Task: estimate the HSE06 result for SnPbGe₄Si₁₀ (No. 38).
Answer: formation energy from the elements 0.11 eV per atom

Q: What does r2SCAN give for B_Ni in nickel aluminate (No. 141) (1/4 substitution)?
A: The spin polarisation near the Fermi level is -100 %, the total spin magnetic moment of the cell is 4.999 μB and the largest atomic spin magnetic moment is 1.522 μB.

Q: What does r2SCAN give for Se_At in Fr₂LiYAt₆ (No. 225) (1/24 substitution)?
A: The length of lattice vector a is 12.35 angstrom, the mean dopant-site bond length (CN = 2) is 2.573 angstrom and the relative change in volume per atom is -1.220 %.

Q: What does r²SCAN+D3(BJ) give for Ag_Pt (q = 0) in Mo₉Pt₂Ag (No. 10) (24-site supercell, all Δμ = 0 relative to the elemental phases)?
A: The ΔEf is 2.13 eV.

Q: What does LDA give for titanium trichloride (No. 15)?
A: The electronic DOS in a window of about ±0.4 eV centered on the Fermi energy is 0.625 states/eV per atom and the largest atomic spin magnetic moment is 0.842 μB.

Task: estimate the vdW-DF result for Sn₈Se₅S₃ (No. 1) (remark: doubtful: it includes the strain energy of another functional's geometry).
Answer: formation energy referenced to the Cmc21 phases of SnS and SnSe 5.433 meV/atom

Task: estimate the PBEsol result for a (110) film of MnPd4Cu4 (about 11 Å thick (on the ordered crystal's own axes)).
Answer: electronic DOS in a window of about ±0.2 eV centered on the Fermi energy 0.461 states/eV per atom, spin polarisation near the Fermi level 1.73 % and largest atomic spin magnetic moment 3.654 μB

Task: estimate the PBEsol result for V_La (q = 0) in LaFe (No. 194) (32-atom supercell).
Answer: electronic DOS in a window of about ±0.4 eV centered on the Fermi energy 1.266 states/eV per atom, spin polarisation near the Fermi level -5.07 %, total spin magnetic moment of the cell 17.49 μB and largest atomic spin magnetic moment 1.326 μB

Task: estimate the r2SCAN result for Hf₄O₅ (No. 87).
Answer: calculated band gap 0.00 eV

Task: estimate the r²SCAN+D3(BJ) result for a 2D form of 4H-lead iodide (1 layer thick).
Answer: energy of cleavage 0.16 J m⁻²

Task: estimate the HSE06 result for C_Zn in sphalerite zinc selenide (1/16 substitution).
Answer: calculated largest spacing between adjacent energy levels near the Fermi level 1.906 eV and calculated occupied-unoccupied gap 1.906 eV
When undoped ZnSe (F-43m) is measured, the band gap is 2.58 eV (298 K).

Task: estimate the PET-OMat-S (machine-learned potential) result for Ru₂Ni₂Cu₃ (No. 160).
Answer: volume 12.3 Å^3/atom